First-principles data

crystal & case & method & remark & isotropic ⁶⁷Zn hyperfine coupling a [MHz] & axial ⁶⁷Zn hyperfine coupling b (A∥ = a + 2b) [MHz] \\
\hline
ZnO & S_O-Li_Zn associate, charge 0, spin 1/2, about Cs symmetry, nucleus: Zn with 3 O at 1.93 to 1.95 Å and 1 S at 2.30 Å, 2.3 Å from the atom with the most spin & r2SCAN on HSE06 geometries & this charge is never the stable one; the isotropic part lacks core polarization & -12.6 & 1.58 \\